{"formula": "CrPt9Cu2", "sg": "P4/mmm, No. 123", "xc": "PBEsol+DMFT", "long-time d-shell moment in the paramagnet (maximum over sites) [Bohr magnetons]": 3.327, "highest instantaneous on-site magnetic moment of the d electrons [Bohr magnetons]": 3.611}
{"formula": "Rb2NbCl6", "sg": "Fm-3m", "xc": "PBEsol+DMFT", "long-time d-shell moment in the paramagnet (maximum over sites) [Bohr magnetons]": 0.909, "highest instantaneous on-site magnetic moment of the d electrons [Bohr magnetons]": 1.593}